Simulation summary

a-HfO2/a-Al2O3 stack, Al atom (bonded to 5 O at 1.77 to 1.94 Å; 2.3 Å from the defect's centre; 2.1 Å into the amorphous Al2O3 from the interface) at interstitial H (charge +1; 1.9 Å into the amorphous Al2O3 from the interface) in a stack
functional: HSE06
remark: one small model of the interface
q_Al (IAO, ground state): 1.32 e

amorphous Al2O3 on bixbyite In2O3(001), Al atom (bonded to 3 O at 1.74 to 1.81 Å and 1 Al at 2.69 Å; 1.5 Å from the defect's centre; 0.9 Å into the amorphous Al2O3 from the interface) at an O vacancy (charge 0; 1.9 Å into the amorphous Al2O3 from the interface) in a stack
functional: HSE06
remark: one small model of the interface
q_Al (IAO, ground state): 0.96 e